reaction Co(Me-amd)2* → Co(CH3NC(CH2)NCH3)(Me-amd)* + H* on Si-terminated CoSi2(111) precovered with 2.0 Me-amd per nm², 1.49 nm² cell, Me-amd: N,N'-dimethylacetamidinate; harmonic transition-state theory on rev-vdW-DF2 (remark: this method missed its lab check on clean surfaces' barriers; the layer rearranges into a higher form than its reference, and a lower one may exist; may be too fast, as any rise to the separated fragments isn't counted); log10 of the forward rate constant in s⁻¹ (200 °C) 8.3; log10 of the forward rate constant in s⁻¹ (300 °C) 9.1; log10 of the forward rate constant in s⁻¹ (400 °C) 9.7; log10 of the reaction probability per collision from the gas (300 °C, if the layer doesn't block it) 0.0